## intermetallic Co₂Sn₃ in P3̄m1
HSE06 hybrid DFT results
min. optical phonon freq. at Γ (imag. as negative): 106.4 1/cm

## In2AlP2As in I-4m2, at 1 GPa
DFT (PBEsol) results
min. optical phonon freq. at Γ (imag. as negative): 52.55 1/cm
directionally averaged lattice thermal conductivity κ_L at 300 K: 18.39 W m⁻¹ K⁻¹
phonon thermal conductivity κ_ph in the plane normal to c at 300 K: 21.24 W m⁻¹ K⁻¹
average lattice thermal conductivity of the isotopically pure crystal at 300 K: 18.42 W m⁻¹ K⁻¹

## Na₂SeI₄ in I4/mmm
DFT (PBEsol) results
min. optical phonon freq. at Γ (imag. as negative): -42.25 1/cm
average ε_∞: 5.530
directionally averaged long-wavelength refractive index: 2.352

## Sr₃N₂ (strontium nitride) in C2/m
DFT (PBEsol) results
min. optical phonon freq. at Γ (imag. as negative): 37.78 1/cm

## LaPd2Cd in R-3m
DFT (PBEsol) results
min. optical phonon freq. at Γ (imag. as negative): 72.70 1/cm
phonon-limited basal-plane resistivity at 300 K: 17.34 micro-ohm cm
300 K lattice-scattering resistivity along c: 49.98 micro-ohm cm
electron-phonon coupling strength λ: 0.416
electron mean free path at 300 K: 6.277 nm

## Sr₂LuWO₆ (strontium lutetium tungsten oxide) in C2/m
DFT (PBEsol) results
min. optical phonon freq. at Γ (imag. as negative): 69.55 1/cm

## Ga₂AlP₂As in Cm, [100] axis strained by +1.6%, remaining dimensions unchanged
r2SCAN meta-GGA results
min. optical phonon freq. at Γ (imag. as negative): 70.85 1/cm
average ε_∞: 9.263
directionally averaged long-wavelength refractive index: 3.043

## HfNb₃C₂P₂ in P3m1
PET-MAD-S 1.6 (machine-learned potential) results
min. optical phonon freq. at Γ (imag. as negative): 102.5 1/cm

## intermetallic Nb₃Ru₄Cu in I4/mmm
r2SCAN meta-GGA results
min. optical phonon freq. at Γ (imag. as negative): 89.21 1/cm

## CaMnSe2O8 in C2/m, on the lattice of CaMnS2O8
CHGNet 0.3.0 (machine-learned potential) results
min. optical phonon freq. at Γ (imag. as negative): -83.67 1/cm

## CdZn4Se4Te in R3m
r2SCAN meta-GGA results
min. optical phonon freq. at Γ (imag. as negative): 25.64 1/cm

## Al₄BP₄Sb in R3m, at a pressure of 3 GPa
DFT (PBEsol) results
min. optical phonon freq. at Γ (imag. as negative): 36.98 1/cm